Computed values

Crystal	System	Method	Remark	Initial-state In 1s binding-energy shift (relative to its element's mean in the defect-free film) [eV]	Initial-state In 1s binding-energy shift (relative to the same atom without the defect) [eV]
amorphous InGaZnO4 of low density (4.75 g/cm³)	In atom (bonded to 5 O; 3.66 Å from the defect) at an O vacancy holding one H (charge -1; as H on metal; the missing O was bonded to 2 In and 1 Ga; nearest metals Ga at 1.7 Å, In at 2.6 Å, Ga at 3.2 Å, Zn at 3.3 Å and In at 3.5 Å)	DFT-r2SCAN	not checked against measurements; a learned potential made the glass; it may ionize in a larger cell; metals trap two of the electrons, and in HSE06 such forms are almost never as stable as charge +1; without the cell's charged background, about 0.2 eV higher per unit of positive charge; with the core hole its sign may differ	-0.18	-0.03